{"compound": "gas-phase ion-pair formation e⁻ + ZnCl(NEtMe) → ZnCl⁻ + NEtMe⁺ (rearranged) + e⁻", "method": "CCSD(T)//ωB97X-D3(BJ)", "remark": "not checked against measurements", "0 K thermochemical threshold energy [eV]": 6.23}
{"compound": "the gas-phase dissociative electron attachment e⁻ + MgH(vinyl) → MgH + C2H3⁻", "method": "r2SCAN-D4//ωB97X-D3(BJ)", "remark": "not checked against measurements", "0 K thermochemical threshold energy [eV]": 2.30}